Simulation summary

1. orthorhombic ordered Mg0.5Zn0.5O (Pmc2_1, no. 26), fluorine interstitial defect (F_i), chemically ordered alloy: DD-RSH-CAM (remark: the guest may have taken a host atom's site) nearest-neighbor F-Mg distance (charge state +1) 2.02 Å
2. cubic ordered Mg0.125Zn0.875Se (F-43m, no. 216), fluorine interstitial defect (F_i), chemically ordered alloy: hybrid DFT (HSE06) nearest-neighbor F-Mg distance (charge state +1) 1.93 Å